DFT results

| Compound | Symmetry | Functional | Cell volume per atom [Å^3/atom] |
|---|---|---|---|
| C14 HfFe2 | P63/mmc | r2SCAN meta-GGA | 14.5 |
| ordered Si0.5Ge0.125Sn0.375 | Cm, No. 8 | PET-MAD-S 1.6 (machine-learned potential) | 25.8 |